{"compound": "amorphous SiBCN with 8% H (modelled as Si28B24N54C8H10)", "system": "reaction Si-C + NH3 → Si-NH2 + H-C of one molecule with one Si-C bond, mean over 3 typical bonds", "method": "r2SCAN+rVV10", "remark": "barely checked against measurements; the glass is a bond-switching model; this glass's gap and easiest reactions may be those of defects; probably about 0.2 eV too low, to judge by coupled cluster on molecules; many such bonds gave no path; at some sites the attacked bond doesn't fully break; the search may have missed a lower form; at some sites a higher saddle may lie on the way; at some sites the H passes by way of another atom; at some sites it includes the molecule's move from another atom, where it may react more easily", "energy barrier relative to the most stable pre-reaction complex at the bond [eV]": 2.80}
{"compound": "hydrogen-covered silicon (001) 2×1 surface", "system": "reaction GeH2(g) + H* → GeH3* (insertion in a surface bond) at a surface Ge atom next to Ge, periodic surface cell, 2.36 nm²", "method": "RPBE//r2SCAN+rVV10", "remark": "not checked against measurements", "activation barrier relative to the adsorbed state [eV]": -0.06, "saddle-point energy relative to the separated reactants [eV]": -0.46, "activation energy of the reverse reaction starting from an intermediate [eV]": 1.34, "overall reaction barrier, maximum energy rise from any state to a subsequent state [eV]": 0.01}
{"compound": "otherwise clean silicon (001)-(2×1) surface", "system": "reaction BH* → B* + H* (decomposition of an adsorbed fragment; the group's H moves to a surface Si atom that is bonded to its site) bridging neighbouring atoms of two dimers in one row (Si and Si), periodic surface cell, 2.36 nm²", "method": "RPBE//r2SCAN+rVV10", "remark": "r2SCAN+rVV10 missed its lab check on barriers; a higher saddle may lie on the way; a spin crossing wasn't calculated; a state with two lone dangling bonds may have a lower, spin-polarized form; its electronic state is in doubt; the surface rearranged as it relaxed", "activation energy [eV]": 1.88, "barrier for the reverse reaction [eV]": 1.37}
{"compound": "bare Cu(111)", "system": "reaction HfCl4 → HfCl3* + Cl* at a full inhibitor layer of ethanol (bound by EtOH → C2H5O* + ½ H2; 4.7 per nm²), less one molecule per cell,, 1.48 nm² cell", "method": "optB88-vdW//r2SCAN+rVV10", "remark": "not checked against measurements; includes a rearrangement of the surface; the inhibitors move aside, over an unknown barrier", "activation energy from the adsorbed state [eV]": 0.41}
{"compound": "a-SiO₂ with 4.1 F atoms/nm²", "system": "etch step (*O)2SiF2 + HF(g) + HF(g) → (*O)SiF3 + *OH + HF(g) (HF breaking the Si-O back bond, with a second HF as the proton's relay), at the silicon atom that originally has 1.56 and 1.58 Å Si-F bonds and 1.60 and 1.61 Å Si-O bonds, losing the 1.61 Å bond, 1.45 nm² per cell", "method": "HSE06-D3(BJ)//r2SCAN+rVV10 with a CCSD(T) cluster correction", "remark": "r2SCAN+rVV10 missed its lab check on barriers; a lower adsorbed state, with the proton already passed, may exist; one patch of a glass that a learned potential made; one site of one small amorphous model; the surface is metastable, as it has a lower form", "activation barrier relative to the adsorbed reactants [eV]": 0.95, "overall activation barrier including desorption (largest uphill energy difference from any state to a later one) [eV]": 0.95}
{"compound": "H-passivated AlN(0001̄)", "system": "reaction H* + H* → H2(g) (recombinative desorption) at two neighbouring top atoms (N-H and N-H), 0.75 ML H coverage, 1.00 nm² surface cell", "method": "RPBE//r2SCAN+rVV10", "remark": "r2SCAN+rVV10 missed its lab check on barriers; a spin crossing wasn't calculated; its electronic state is in doubt; the path was followed in a higher electronic state", "activation energy [eV]": 5.13, "reverse activation barrier measured from the adsorbed final state [eV]": 0.58}
{"compound": "OH-terminated amorphous Ta₂O₅ (4.7 OH nm⁻²)", "system": "reaction O-H* + Ru(dmpd)2 → O-Ru(dmpd)* + Hdmpd (Ru(dmpd)2 = bis(2,4-dimethylpentadienyl)ruthenium), simulation cell cross-section 1.27 nm²", "method": "optB88-vdW//r2SCAN+rVV10", "remark": "r2SCAN+rVV10 missed its lab check on barriers; a higher saddle may lie on the way; one patch of a glass that a learned potential made; the slab has a lower form", "activation energy from the adsorbed state [eV]": 0.48, "ETS − E(separated reactants) [eV]": -1.03}
{"compound": "hydroxylated (1̄11) surface of monoclinic ZrO₂, with 4.5 bridging OH groups per nm²", "system": "reaction butanal → butanal* (bound by its C and its O), simulation cell cross-section 1.33 nm²", "method": "ωB97M-V//r2SCAN+rVV10", "remark": "r2SCAN+rVV10 missed its lab check on barriers; includes a rearrangement of the surface", "activation energy from the adsorbed state [eV]": 0.17}
{"compound": "pristine TiN(100)", "system": "reaction [C4H7O]* + RuCp2 → C5H5* + [C4H7O]Ru(C5H5)* (RuCp2 = bis(cyclopentadienyl)ruthenium) at a full inhibitor layer of butanal (bound by butanal → C4H7O* + ½ H2; 5.6 per nm²), simulation cell cross-section 1.78 nm²", "method": "rev-vdW-DF2//r2SCAN+rVV10", "remark": "not checked against measurements; from a constrained structure, not a true saddle; its electronic state is in doubt", "activation energy from the adsorbed state [eV]": 5.82}
{"compound": "clean ruthenium (0001) surface", "system": "reaction C4H7O* + H2 → butanal + H* at a full inhibitor layer of butanal (bound by butanal → C4H7O* + ½ H2; 3.8 per nm²), simulation cell cross-section 1.57 nm²", "method": "rev-vdW-DF2//r2SCAN+rVV10", "remark": "r2SCAN+rVV10 missed its lab check on layers' densities and losses; includes a rearrangement of the surface; the adsorbed molecule has a nearly broken bond", "activation energy from the adsorbed state [eV]": 0.04}
{"compound": "pristine Al(111) surface", "system": "reaction HfCl4 → HfCl3* + Cl* (dissociative adsorption), periodic surface cell, 1.10 nm²", "method": "RPBE//r2SCAN+rVV10", "remark": "r2SCAN+rVV10 missed its lab check on barriers", "activation barrier relative to the adsorbed state [eV]": 0.21, "saddle-point energy relative to the separated reactants [eV]": 0.52, "barrier for the reverse reaction [eV]": 0.09, "overall reaction barrier, maximum energy rise from any state to a subsequent state [eV]": 0.52}
{"compound": "α-AlF3(01-12) at its fivefold site", "system": "ligand transfer F* + Si(CH3)4 → CH3* + SiF(CH3)3, which hands CH3 to a top Al atom (originally bonded to 5 F), 1.92 nm² cell", "method": "RPBE//r2SCAN+rVV10", "remark": "r2SCAN+rVV10 missed its lab check on barriers", "activation barrier relative to the adsorbed state [eV]": 1.32, "transition-state energy vs. reactants at infinite separation [eV]": 1.45, "reverse reaction barrier with the products still adsorbed [eV]": 0.70, "maximum energy climb along the path through desorption, from any state to a later one [eV]": 1.45}
{"compound": "clean Ge(001)-2×1", "system": "reaction Ge2H6(g) → Ge2H5* + H* (dissociative adsorption) at neighbouring atoms of two dimers in one row (bare Ge and bare Ge), 2.56 nm² cell", "method": "RPBE//r2SCAN+rVV10", "remark": "r2SCAN+rVV10 missed its lab check on barriers", "activation barrier relative to the adsorbed state [eV]": 0.47, "saddle-point energy relative to the separated reactants [eV]": 0.67, "barrier for the reverse reaction [eV]": 1.38, "overall reaction barrier, maximum energy rise from any state to a subsequent state [eV]": 0.67}
{"compound": "amorphous Si₃N₄ film surface with NH₂ and NH site densities of 4.3 and 4.3 nm⁻², respectively", "system": "reaction N-H* + HfCpCl3 → N-Hf(C5H5)Cl2* + HCl (HfCpCl3 = trichloro(cyclopentadienyl)hafnium), simulation cell cross-section 1.16 nm²", "method": "HSE06-D3(BJ)//r2SCAN+rVV10", "remark": "r2SCAN+rVV10 missed its lab check on barriers; its edge-sharing tetrahedra may be unusually reactive; one patch of a glass that a learned potential made; the slab has a lower form", "activation energy from the adsorbed state [eV]": 0.83, "ETS − E(separated reactants) [eV]": -0.87, "greatest barrier out of a local minimum on the reaction path [eV]": 1.03}
{"compound": "NiAl(110) with 4.3 Br per nm² on the terrace", "system": "etch step *AlBr + *Br → AlBr2(g) (the Al is an adatom, and takes Br from the terrace), 0.92 nm^2 surface supercell", "method": "RPBE//r2SCAN+rVV10", "remark": "not checked against measurements", "activation energy [eV]": -0.02, "reverse reaction barrier with the products still adsorbed [eV]": 0.31}
{"compound": "bare α-Al2O3(0001)", "system": "reaction HfCl3* → HfCl2* + Cl* (further dissociation; following HfCl4 → HfCl3* + Cl*; the grafted Hf is bonded to three O of the surface), 1.37 nm² cell", "method": "r2SCAN+rVV10", "remark": "not checked against measurements; a lower path may exist", "activation energy relative to the initial point of the path [eV]": 2.55, "barrier for the reverse reaction [eV]": 0.94}